Within GLLB-SC, C₈H₆IN (No. 2) is found to have a hole mass (harmonic mean over directions) of 2.068 m_e. Mo₃Ru₂Cu₃ (No. 155) was studied in DFT-HSE06, where its formation energy equals 0.32 eV/atom.